Calculated properties

Q: What does ωB97M-V//r2SCAN+rVV10 give for the reaction O-H* + ZnEt2 → O-ZnEt* + C2H6 (first ligand exchange) on Ge(100)-(2×1), with one OH and one H on each dimer, and every OH on the same side of the row (1.28 nm² cell) (remark: not checked against measurements)?
A: The adsorption energy of the reactant before it reacts (negative values mean binding) is -0.78 eV, the E(separated products) − E(separated reactants) is -1.38 eV, the E(adsorbed products) − E(separated reactants), before desorption is -1.58 eV and the energy cost of desorbing the gaseous product from the surface is 0.20 eV.

Task: estimate the HSE06-D3(BJ)//r2SCAN+rVV10 result for the etch step (*O)2SiF2 + CHF3(g) → (*O)SiF3 + *OCHF2 (CHF3 breaking the Si-O back bond; once the site has reacted with 1 HF) on amorphous SiO2 with 4.1 F per nm² (at the Si that starts bonded to F at 1.56, F at 1.57, O at 1.60 and O at 1.60 Å, whose 1.60 Å bond breaks, 1.45 nm² cell) (remark: not checked against measurements; one patch of a glass that a learned potential made; one site of one small amorphous model; the surface is metastable, as it has a lower form).
Answer: ΔE_ads prior to reaction (< 0 when bound) -0.27 eV, reaction energy from separated reactants to product -0.27 eV and ΔE_rxn (separated reactants → product, best site found) -0.29 eV